Computed values

At the HSE06 on r²SCAN geometries level, an In atom (bonded to 5 O at 2.07 to 2.26 Å) in a-InGaZnO4 at a low density of 5.24 g/cm³ (defect-free, melt-quenched sample 5) (remark: such values missed their lab check, which had only other elements; a learned potential made the glass) shows a quadrupole coupling C_Q of ¹¹⁵In of 215 MHz.